cubic BiIr3O11Pb2 (space group Pn-3) was studied in DFT-r2SCAN, where its largest atomic moment equals 0.37 μB, its magnetisation equals 0.00 T, its size of the spin polarisation at Fermi level equals 0.00 % and its lead of parallel spins over the best other order equals -13 meV per magnetic atom.
triclinic Au7F48PbSb7Tc (space group P1) was studied in r2SCAN+rVV10 (remark: the magnetic order is undecided), where its largest atomic moment equals 1.64 μB, its magnetisation equals 0.04 T and its lead of parallel spins over the best other order equals 0.0 meV per magnetic atom.
hexagonal NaRb2 (space group P63/mmc) was studied in r2SCAN+rVV10, where its largest atomic moment equals 0.08 μB, its magnetisation equals 0.00 T, its size of the spin polarisation at Fermi level equals 6 % and its lead of parallel spins over the best other order equals 20 meV per magnetic atom.
litidionite (CuKNaO10Si4) was studied in DFT-r2SCAN (remark: the magnetic order is undecided), where its largest atomic moment equals 0.72 μB, its magnetisation equals 0.05 T and its lead of parallel spins over the best other order equals 0.0 meV per magnetic atom.
Within DFT-r2SCAN, cubic CoSiV6 (space group Pm-3) is found to have a largest atomic moment of 0.78 μB, a magnetisation of 0.00 T, a size of the spin polarisation at Fermi level of 0.00 % and a lead of parallel spins over the best other order of -7 meV per magnetic atom.
Within DFT-r2SCAN, rhombohedral BaO24Pb7TcZr7 (space group R3) (remark: the magnetic order is undecided) is found to have a largest atomic moment of 1.68 μB.
cubic CoZn3 (space group Pm-3m) was studied in r2SCAN+rVV10, where its largest atomic moment equals 1.49 μB, its magnetisation equals 0.00 T, its size of the spin polarisation at Fermi level equals 0.00 % and its lead of parallel spins over the best other order equals -97 meV per magnetic atom.
Within DFT-PBEsol, spinel GaO4V2 (space group Fd-3m) is found to have a largest atomic moment of 1.56 μB, a magnetisation of 0.00 T, a size of the spin polarisation at Fermi level of 0.00 % and a lead of parallel spins over the best other order of -221 meV per magnetic atom.
trigonal C3GaLi3 (space group P-3m1) was studied in r2SCAN+rVV10, where its largest atomic moment equals 0.05 μB, its magnetisation equals 0.05 T and its size of the spin polarisation at Fermi level equals 27 %.
Within r2SCAN+U+rVV10, cubic CaCu3O4 (space group Pm-3n) is found to have a largest atomic moment of 0.59 μB, a magnetisation of 0.00 T and a lead of parallel spins over the best other order of -75 meV per magnetic atom.
tetragonal TlVW6 (space group P4/nmm) was studied in DFT-r2SCAN, where its largest atomic moment equals 1.46 μB, its magnetisation equals 0.00 T, its size of the spin polarisation at Fermi level equals 0.00 % and its lead of parallel spins over the best other order equals -5 meV per magnetic atom.
Within DFT-r2SCAN, tetragonal CsTe3Th2 (space group P4/mmm) (remark: the magnetic order is undecided) is found to have a largest atomic moment of 0.16 μB, a magnetisation of 0.04 T, a size of the spin polarisation at Fermi level of 36 % and a lead of parallel spins over the best other order of 0.0 meV per magnetic atom.
hexagonal RhTl (space group P6/mmm) was studied in r2SCAN+rVV10, where its largest atomic moment equals 0.33 μB, its magnetisation equals 0.00 T, its size of the spin polarisation at Fermi level equals 0.00 % and its lead of parallel spins over the best other order equals -7 meV per magnetic atom.
Within DFT-r2SCAN, MnAs2O6 (space group P63/mcm) is found to have a largest atomic moment of 4.32 μB, a magnetisation of 0.00 T and a lead of parallel spins over the best other order of -5 meV per magnetic atom.
Within DFT-r2SCAN, orthorhombic EuMg11O36Si12 (space group Pmm2) (remark: the magnetic order is undecided) is found to have a largest atomic moment of 6.58 μB, a magnetisation of 0.16 T and a lead of parallel spins over the best other order of 0.0 meV per magnetic atom.
tetragonal AlCu8Fe3Ni4S16 (space group I-42m) was studied in DFT-r2SCAN, where its largest atomic moment equals 3.34 μB and its magnetisation equals 0.00 T.
Within DFT-r2SCAN, tetragonal BaGeN2Sc3 (space group I4/mmm) is found to have a largest atomic moment of 0.26 μB, a magnetisation of 0.08 T and a size of the spin polarisation at Fermi level of 82 %.
Within DFT-r2SCAN, triclinic BeGa23Nb5O48P (space group P1) (remark: the magnetic order is undecided) is found to have a largest atomic moment of 0.20 μB, a magnetisation of 0.01 T and a lead of parallel spins over the best other order of 0.0 meV per magnetic atom.
Within DFT-r2SCAN, rhombohedral Al3CuO6 (space group R3) is found to have a largest atomic moment of 1.03 μB, a magnetisation of 0.27 T and a lead of parallel spins over the best other order of 3 meV per magnetic atom.
monoclinic Bi15Ni26S16 (space group Pm) was studied in r2SCAN+rVV10 (remark: the magnetic order is undecided), where its largest atomic moment equals 0.51 μB, its magnetisation equals 0.00 T, its size of the spin polarisation at Fermi level equals 0.00 % and its lead of parallel spins over the best other order equals -2 meV per magnetic atom.
Sc2MnAl3 (space group R-3m) was studied in DFT-r2SCAN (remark: the magnetic order is undecided), where its largest atomic moment equals 3.41 μB, its magnetisation equals 0.00 T, its size of the spin polarisation at Fermi level equals 0.00 % and its lead of parallel spins over the best other order equals -3 meV per magnetic atom.
triclinic B6F24Mg2Tc (space group P-1) was studied in r2SCAN+rVV10 (remark: the magnetic order is undecided), where its largest atomic moment equals 3.58 μB, its magnetisation equals 0.16 T and its lead of parallel spins over the best other order equals 0.0 meV per magnetic atom.
pyrophanite (MnO3Ti) (space group R-3) was studied in DFT-HSE06, where its largest atomic moment equals 4.17 μB, its magnetisation equals 0.00 T and its lead of parallel spins over the best other order equals -39 meV per magnetic atom. In experiments on it, the ordered moment is 4.6 μB (for Mn, neutron diffraction).
Within DFT-r2SCAN, cubic Cu6LiO8 (space group Fm-3m) (remark: the magnetic order is undecided) is found to have a largest atomic moment of 0.32 μB, a magnetisation of 0.20 T, a size of the spin polarisation at Fermi level of 65 % and a lead of parallel spins over the best other order of 3 meV per magnetic atom.